First-principles data

Within rMS-RPBEl, Zr3TaSi2 (Fmm2) (remark: doubtful: it includes the strain energy of another functional's geometry) is found to have an E_f of -0.72 eV/atom.
Within DFT (r2SCAN), a neutral Sn-on-Ge antisite in La2Cu2GeSn (P-6m2) (24-atom cell) is found to have a density of electronic states g(E) within roughly 0.4 eV on either side of the Fermi level of 0.426 states/eV per atom.
An oxygen atom occupying a nitrogen lattice site (site 1 of 6) in Sn2GeSi3N8 (No. 8) (1 in 16) was studied in DFT (r2SCAN), where its substitution energy E_sub equals -1.55 eV.
Within SevenNet-l3i5 (machine-learned potential), TiAl8 (No. 139) is found to have a volume per atom of 16.1 Å^3/atom.
Within DFT (r2SCAN), neutral interstitial arsenic in In4Ga3As4Sb3 (No. 8) (42-atom cell) (remark: doubtful: the cell, or its vacuum, may be too small for this result) is found to have a maximum host-atom displacement of 2.170 Å.
PdSnS4 (No. 2) was studied in SevenNet-l3i5+D3(BJ) (machine-learned potential), where its G_H equals 12.17 GPa, its aggregate Young's modulus Y (VRH) equals 33.81 GPa and its isotropic Poisson ratio (VRH) equals 0.389.
Within TM, a copper atom occupying a cobalt lattice site (next to 6 Co and 6 Pd) in Co2Pd3Ni2 (No. 160) (12.5% Cu) is found to have a density of electronic states g(E) within roughly 0.4 eV on either side of the Fermi level of 1.127 states/eV per atom, a spin polarisation of the electronic states near the Fermi level of -64.11 %, a total magnetic moment per cell of 21.59 Bohr magnetons and a largest single-site spin moment (m_max) of 1.993 Bohr magnetons.
Within DFT-PBEsol, neutral interstitial hydrogen in Cd3S2Se (No. 71) (30-atom cell, from the pure elements) is found to have a formation energy of 0.50 eV.